Computed values

compound	case	functional	remark	separation between the Si under attack and the departing O [Å]	interatomic distance from the attacked Si center to the S of the reacting molecule [Å]	distance d(S–H) between the molecule's S and the H being transferred [Å]	interatomic distance between the departing O and the migrating H [Å]
phosphosilicate glass with one P to eight Si (modelled as Si32P4O74)	reaction Si-O + H2S → Si-SH + H-O of one molecule with one Si-O bond, at one 1.63 Å bond picked for a low transition state, with the attacked Si bonded to 4 O, and the leaving O to 2 Si at an angle of 127° to the bond, with the molecule beside it, before it reacts	r²SCAN+rVV10	the glass is a bond-switching model	1.63	4.25	1.34	2.51